{"formula": "pristine TiN(100)", "case": "MoCl5 adsorbed on a full inhibitor layer of methanesulfonic acid (bound by MeSO3H → CH3SO3* + ½ H2; 5.6 per nm²), 1.78 nm² cell", "xc": "transition-state theory on rev-vdW-DF2//r²SCAN+rVV10", "remark": "not checked against measurements; the adsorbed precursor is ionized, so this holds only at about one per cell; with estimated vibrations", "Arrhenius E_a for molecular desorption at 400 °C [eV]": 0.67, "lg(k_des/s⁻¹), molecular desorption, T = 250 °C": 10.4, "lg(k_des/s⁻¹), molecular desorption, T = 400 °C": 11.9, "lg(k_des/s⁻¹), molecular desorption, T = 550 °C": 12.8}
{"formula": "bare Ru(0001) slab", "case": "bis(ethylcyclopentadienyl)ruthenium adsorbed on a full inhibitor layer of phenylphosphonic acid (bound by PhPO3H2 → PC6H6O3* + ½ H2; 1.9 per nm²), less one molecule per cell,, 1.57 nm² cell", "xc": "transition-state theory on rev-vdW-DF2//r²SCAN+rVV10", "remark": "not checked against measurements; with estimated vibrations", "Arrhenius E_a for molecular desorption at 250 °C [eV]": 1.32, "lg(k_des/s⁻¹), molecular desorption, T = 150 °C": 2.8, "lg(k_des/s⁻¹), molecular desorption, T = 250 °C": 5.8, "lg(k_des/s⁻¹), molecular desorption, T = 350 °C": 7.8}